the V-Mo-Ru compound VMo3Ru4 (P-6m2) was studied in HSE06 (remark: doubtful), where its elastic stiffness c44 equals 96.63 GPa, its VRH Poisson's ratio equals 0.330, its longitudinal sound velocity vl (polycrystalline) equals 6.399 km s⁻¹, its vt (polycrystal) equals 3.223 km s⁻¹ and its elastic-constant Debye temperature TD equals 445.7 K.
strontium magnesium telluride (SrMgTe2) (R-3m) was studied in MACE-MPA-0 (machine-learned potential), where its elastic stiffness c44 equals 23.54 GPa, its VRH Poisson's ratio equals 0.279, its longitudinal sound velocity vl (polycrystalline) equals 3.708 km s⁻¹, its vt (polycrystal) equals 2.053 km s⁻¹ and its elastic-constant Debye temperature TD equals 215.2 K.
NaGaSe2 (I-42d) was studied in PBEsol, where its elastic stiffness c44 equals 16.46 GPa.
Within HISS, beryllium cadmium lead selenide (Be2CdPbSe4) (I-4) is found to have an elastic stiffness c44 of 17.49 GPa.
Within PET-OMAD-S (machine-learned potential), Mo4ZnGeC2 (P-6m2) is found to have an elastic stiffness c44 of 112.5 GPa, a VRH Poisson's ratio of 0.302, a longitudinal sound velocity vl (polycrystalline) of 5.869 km s⁻¹, a vt (polycrystal) of 3.124 km s⁻¹ and an elastic-constant Debye temperature TD of 441.7 K.
Within PET-MAD-S 1.6 (machine-learned potential), GaAl6As5Bi2 (R3m) is found to have an elastic stiffness c44 of 31.42 GPa, a VRH Poisson's ratio of 0.259, a longitudinal sound velocity vl (polycrystalline) of 4.659 km s⁻¹, a vt (polycrystal) of 2.657 km s⁻¹ and an elastic-constant Debye temperature TD of 299.2 K.
the Ir-Ag-Cu-Al compound IrAgCuAl (F-43m) was studied in LDA, where its elastic stiffness c44 equals 111.5 GPa and its VRH Poisson's ratio equals 0.417.
Within MACE-MPA-0 (machine-learned potential), Ti6PdSn2 (P-62m) is found to have an elastic stiffness c44 of 63.80 GPa, a VRH Poisson's ratio of 0.358, a longitudinal sound velocity vl (polycrystalline) of 5.269 km s⁻¹, a vt (polycrystal) of 2.479 km s⁻¹ and an elastic-constant Debye temperature TD of 316.9 K.
SrCu2O2 (I41/amd) was studied in PBEsol, where its elastic stiffness c44 equals 24.12 GPa, its highest phonon frequency at q = 0 for the cell used in the calculation equals 611.8 cm⁻¹, its VRH Poisson's ratio equals 0.345, its longitudinal sound velocity vl (polycrystalline) equals 4.625 km s⁻¹, its vt (polycrystal) equals 2.251 km s⁻¹ and its elastic-constant Debye temperature TD equals 309.7 K.
Within PET-MAD-S 1.6 (machine-learned potential), HgInPSe (R3m) is found to have an elastic stiffness c44 of 19.01 GPa, a VRH Poisson's ratio of 0.327, a longitudinal sound velocity vl (polycrystalline) of 3.665 km s⁻¹, a vt (polycrystal) of 1.857 km s⁻¹ and an elastic-constant Debye temperature TD of 205.7 K.
Ga2Al3P2As3 (R3m) was studied in GFN1-xTB (tight binding), where its elastic stiffness c44 equals 28.12 GPa, its VRH Poisson's ratio equals 0.286, its empirical Vickers hardness estimate equals 4.915 GPa, its longitudinal sound velocity vl (polycrystalline) equals 5.345 km s⁻¹, its vt (polycrystal) equals 2.926 km s⁻¹ and its elastic-constant Debye temperature TD equals 345.9 K.
Within PBEsol, the Ba-La-Zn compound BaLa3Zn2 (P4mm) is found to have an elastic stiffness c44 of 19.72 GPa, a VRH Poisson's ratio of 0.223, a longitudinal sound velocity vl (polycrystalline) of 2.939 km s⁻¹, a vt (polycrystal) of 1.756 km s⁻¹ and an elastic-constant Debye temperature TD of 184.4 K.
Within EAM (force field), the Ni-Ag-Al compound NiAgAl2 (R3m) is found to have an elastic stiffness c44 of 32.55 GPa, a VRH Poisson's ratio of 0.348, a longitudinal sound velocity vl (polycrystalline) of 5.127 km s⁻¹, a vt (polycrystal) of 2.475 km s⁻¹ and an elastic-constant Debye temperature TD of 332.2 K.
titanium zirconium molybdenum silicide (TiZrMo2Si2) (I4mm) was studied in MACE-MPA-0 (machine-learned potential), where its elastic stiffness c44 equals 92.11 GPa and its VRH Poisson's ratio equals 0.368.
Within PET-OMAD-S+D3(BJ) (machine-learned potential), Mg4SnSiO8 (P3m1) is found to have an elastic stiffness c44 of 48.85 GPa, a VRH Poisson's ratio of 0.303, a longitudinal sound velocity vl (polycrystalline) of 6.795 km s⁻¹, a vt (polycrystal) of 3.614 km s⁻¹ and an elastic-constant Debye temperature TD of 540.3 K.
Within PBEsol, zinc iridium sulfide (ZnIr2S4) (Fd-3m) is found to have an elastic stiffness c44 of 53.12 GPa, a VRH Poisson's ratio of 0.315, a longitudinal sound velocity vl (polycrystalline) of 4.907 km s⁻¹, a vt (polycrystal) of 2.551 km s⁻¹ and an elastic-constant Debye temperature TD of 327.1 K.
Within PBEsol, zinc lead phosphide (ZnPbP2) (P-4m2) is found to have an elastic stiffness c44 of 44.34 GPa, a VRH Poisson's ratio of 0.284, a longitudinal sound velocity vl (polycrystalline) of 4.277 km s⁻¹, a vt (polycrystal) of 2.351 km s⁻¹ and an elastic-constant Debye temperature TD of 272.4 K.
the Ti-Zr-Cr-Mo compound TiZrCrMo3 (R3m) was studied in HSE06, where its elastic stiffness c44 equals 62.01 GPa, its VRH Poisson's ratio equals 0.353, its longitudinal sound velocity vl (polycrystalline) equals 6.102 km s⁻¹, its vt (polycrystal) equals 2.906 km s⁻¹ and its elastic-constant Debye temperature TD equals 382.6 K.
Hf3C2P (P-3m1) was studied in SevenNet-0 (machine-learned potential), where its elastic stiffness c44 equals 136.1 GPa, its VRH Poisson's ratio equals 0.245, its longitudinal sound velocity vl (polycrystalline) equals 5.320 km s⁻¹, its vt (polycrystal) equals 3.090 km s⁻¹ and its elastic-constant Debye temperature TD equals 421.0 K.
Within HSEsol, the Zr-Sn-Ga compound ZrSn2Ga (I4/mmm) is found to have an elastic stiffness c44 of 6.96 GPa.
Within PET-OMat-S (machine-learned potential), calcium nickel silicide (CaNiSi) (P4/nmm) is found to have an elastic stiffness c44 of 36.31 GPa, a VRH Poisson's ratio of 0.265, a longitudinal sound velocity vl (polycrystalline) of 5.205 km s⁻¹, a vt (polycrystal) of 2.944 km s⁻¹ and an elastic-constant Debye temperature TD of 367.0 K.
Within PET-OMat-S (machine-learned potential), the Hg-Sn-Bi compound HgSnBi2 (I-42d) is found to have an elastic stiffness c44 of 15.19 GPa, a VRH Poisson's ratio of 0.349, a longitudinal sound velocity vl (polycrystalline) of 2.423 km s⁻¹, a vt (polycrystal) of 1.168 km s⁻¹ and an elastic-constant Debye temperature TD of 114.0 K.
Within PET-MAD-S 1.6 (machine-learned potential), rubidium thallium fluoride (Rb4TlF5) (I4) is found to have an elastic stiffness c44 of 8.11 GPa, a VRH Poisson's ratio of 0.316, a longitudinal sound velocity vl (polycrystalline) of 3.125 km s⁻¹, a vt (polycrystal) of 1.621 km s⁻¹ and an elastic-constant Debye temperature TD of 192.5 K.
Within PET-OMAD-S (machine-learned potential), the Mo-W compound Mo2W5 (R-3m) is found to have an elastic stiffness c44 of 112.8 GPa, a VRH Poisson's ratio of 0.327, a longitudinal sound velocity vl (polycrystalline) of 5.075 km s⁻¹, a vt (polycrystal) of 2.574 km s⁻¹ and an elastic-constant Debye temperature TD of 343.7 K.
the Nb-Au compound Nb3Au (P4/mmm) was studied in PET-OMAD-S (machine-learned potential), where its elastic stiffness c44 equals 43.97 GPa, its VRH Poisson's ratio equals 0.378, its longitudinal sound velocity vl (polycrystalline) equals 4.489 km s⁻¹, its vt (polycrystal) equals 1.989 km s⁻¹ and its elastic-constant Debye temperature TD equals 258.0 K. In experiments on Nb3Au (A15, Pm-3n), the Debye temperature is 280 K (calorimetric).
SrFeCoP2 (I-4m2) was studied in MACE-MPA-0 (machine-learned potential), where its elastic stiffness c44 equals 35.30 GPa, its VRH Poisson's ratio equals 0.287, its longitudinal sound velocity vl (polycrystalline) equals 5.365 km s⁻¹, its vt (polycrystal) equals 2.932 km s⁻¹ and its elastic-constant Debye temperature TD equals 382.8 K.
ordered Cd0.625Hg0.375S (P3m1) was studied in PET-MAD-S 1.6+D3(BJ) (machine-learned potential), where its elastic stiffness c44 equals 10.45 GPa, its VRH Poisson's ratio equals 0.400, its longitudinal sound velocity vl (polycrystalline) equals 3.660 km s⁻¹, its vt (polycrystal) equals 1.494 km s⁻¹ and its elastic-constant Debye temperature TD equals 171.6 K.
Within PBEsol+D3(BJ)-ATM, the Mg-Hf-Ir-In compound MgHfIrIn (F-43m) is found to have an elastic stiffness c44 of 115.2 GPa and a VRH Poisson's ratio of 0.334.
Ba2Ca2BiTe2Br (I4/mmm) was studied in PET-OMat-S (machine-learned potential), where its elastic stiffness c44 equals 10.09 GPa, its highest phonon frequency at q = 0 for the cell used in the calculation equals 134.3 cm⁻¹, its VRH Poisson's ratio equals 0.250, its longitudinal sound velocity vl (polycrystalline) equals 3.155 km s⁻¹, its vt (polycrystal) equals 1.820 km s⁻¹ and its elastic-constant Debye temperature TD equals 176.7 K.
the Zr-Pt-Al compound Zr2Pt3Al (R-3m) was studied in MACE-MPA-0 (machine-learned potential), where its elastic stiffness c44 equals 54.70 GPa, its VRH Poisson's ratio equals 0.307, its longitudinal sound velocity vl (polycrystalline) equals 4.715 km s⁻¹, its vt (polycrystal) equals 2.489 km s⁻¹ and its elastic-constant Debye temperature TD equals 321.0 K.
ordered GaTe0.75Se0.25 (P3m1) was studied in MACE-MPA-0+D3(BJ) (machine-learned potential), where its elastic stiffness c44 equals 14.48 GPa and its VRH Poisson's ratio equals 0.247.
In4P2AsSb (I-4) was studied in PBEsol, where its elastic stiffness c44 equals 36.32 GPa, its VRH Poisson's ratio equals 0.293, its empirical Vickers hardness estimate equals 4.104 GPa, its longitudinal sound velocity vl (polycrystalline) equals 4.189 km s⁻¹, its vt (polycrystal) equals 2.268 km s⁻¹ and its elastic-constant Debye temperature TD equals 247.6 K.